Computed values

In2Al5As5Sb2 (Cm, monoclinic), neutral Sb vacancy (site 2 of 2), supercell of 42 atoms | DFT-r2SCAN | average nearest-neighbor outward relaxation at the defect site: -0.326 angstrom | largest displacement magnitude among host-lattice atoms: 0.440 angstrom
Mg2Cd2SeTe3 (Pmm2), neutral Te vacancy (site 2 of 2), 32-atom cell | DFT-HSE06 | average nearest-neighbor outward relaxation at the defect site: -0.179 angstrom | largest displacement magnitude among host-lattice atoms: 0.853 angstrom
BaZrIr (P4/nmm), neutral Ba vacancy, 24-atom cell | DFT-r2SCAN | average nearest-neighbor outward relaxation at the defect site: -0.068 angstrom | largest displacement magnitude among host-lattice atoms: 0.282 angstrom
W3MoS6Te2 (P3m1, trigonal), neutral S vacancy (site 4 of 6), supercell of 36 atoms | r2SCAN+D3(BJ) | average nearest-neighbor outward relaxation at the defect site: -0.011 angstrom | largest displacement magnitude among host-lattice atoms: 0.060 angstrom
Cs3IrF6 (C2/m, monoclinic), neutral Cs vacancy (9-fold site), supercell of 30 atoms | DFT-r2SCAN | average nearest-neighbor outward relaxation at the defect site: -0.020 angstrom | largest displacement magnitude among host-lattice atoms: 1.376 angstrom
Sc4IrNi2Zn (R-3m), neutral Zn vacancy, 32-atom cell | DFT-r2SCAN | average nearest-neighbor outward relaxation at the defect site: -0.072 angstrom | largest displacement magnitude among host-lattice atoms: 0.087 angstrom
monazite-type CaSeO4 (P21/c), neutral O vacancy (site 1 of 4), 24-atom cell | DFT-PBEsol | average nearest-neighbor outward relaxation at the defect site: -0.273 angstrom | largest displacement magnitude among host-lattice atoms: 0.377 angstrom
Hf3Ta3NbC7 (P1, triclinic), neutral Ta vacancy (site 3 of 3), supercell of 28 atoms | DFT-r2SCAN | average nearest-neighbor outward relaxation at the defect site: 0.115 angstrom | largest displacement magnitude among host-lattice atoms: 0.156 angstrom
Na2Ti6O13 (C2/m, monoclinic), neutral O vacancy (site 1 of 7), supercell of 42 atoms | DFT-r2SCAN | average nearest-neighbor outward relaxation at the defect site: 0.418 angstrom | largest displacement magnitude among host-lattice atoms: 0.498 angstrom
NiCo2S4 (Fd-3m), neutral S vacancy, 28-atom cell | DFT-r2SCAN | average nearest-neighbor outward relaxation at the defect site: 0.158 angstrom | largest displacement magnitude among host-lattice atoms: 0.278 angstrom
Cd4SeTe3 (P-4m2, tetragonal), neutral Te vacancy (site 2 of 2), supercell of 32 atoms | DFT-PBEsol | average nearest-neighbor outward relaxation at the defect site: -0.345 angstrom | largest displacement magnitude among host-lattice atoms: 1.082 angstrom
Ga8P5As3 (R3m, rhombohedral), neutral P vacancy (site 5 of 5), supercell of 48 atoms | DFT-r2SCAN | average nearest-neighbor outward relaxation at the defect site: -0.148 angstrom | largest displacement magnitude among host-lattice atoms: 0.464 angstrom
Y2ScAlN4 (I-4, tetragonal), neutral Sc-on-Al antisite, supercell of 40 atoms | DFT-r2SCAN | average nearest-neighbor outward relaxation at the defect site: 0.153 angstrom | largest displacement magnitude among host-lattice atoms: 0.159 angstrom
NaSr4B3N6 (Im-3m, cubic), neutral B-on-N antisite, supercell of 28 atoms | DFT-r2SCAN | average nearest-neighbor outward relaxation at the defect site: 0.318 angstrom | largest displacement magnitude among host-lattice atoms: 0.318 angstrom
TiRuO3 (R-3, rhombohedral), neutral O vacancy, supercell of 40 atoms | DFT-r2SCAN | average nearest-neighbor outward relaxation at the defect site: -0.033 angstrom | largest displacement magnitude among host-lattice atoms: 0.193 angstrom
Mg3Cd4S6Se (Cm, monoclinic), neutral Cd vacancy (site 4 of 4), supercell of 28 atoms | DFT-r2SCAN | average nearest-neighbor outward relaxation at the defect site: 0.035 angstrom | largest displacement magnitude among host-lattice atoms: 0.260 angstrom